{"compound": "Ga vacancy with added 3 H near the interface of amorphous Al2O3 on amorphous InGaZnO4", "system": "2.2 Å into the amorphous InGaZnO4 from interface 1", "method": "r2SCAN", "remark": "one site in one model; includes a wider rearrangement of the stack; not checked against measurements", "total binding energy with respect to 3 isolated H atoms (positive = stable), with the charge state held at +3 [eV]": 13.39, "total binding energy with respect to 3 isolated H atoms (positive = stable), with the charge state held at +2 [eV]": 13.64, "total binding energy with respect to 3 isolated H atoms (positive = stable), with the charge state held at +1 [eV]": 12.74, "E_bind(3 H) referenced to free atoms, positive for binding, at EF = EV of a-InGaZnO4 [eV]": 13.42}